Simulation summary

## Ru(PhEt)(chd) adsorbed on Ru(0001) precovered with 7.5 NH per nm², 1.59 nm² cell, PhEt: ethylbenzene, chd: 1,3-cyclohexadiene
rev-vdW-DF2 results
remark: this method missed its lab check on clean surfaces; it binds differently on the clean surface
ΔΔE_ads vs. clean surface (positive = weaker binding): 0.96 eV

## adsorbed MoOCl4 on tetragonal MoSi2(112) (Si termination, 12.1 O/nm² preadsorbed), 1.24 nm² surface supercell
optB88-vdW//rev-vdW-DF2 results
remark: the same calculation in rev-vdW-DF2 missed its lab check on clean surfaces; the surface itself rearranges; an adsorbed state may be short-lived; it may split as it lands; the layer has a lower arrangement that the search missed; may include a further rebuilding of the surface; it binds differently on the clean surface
ΔΔE_ads vs. clean surface (positive = weaker binding): 0.83 eV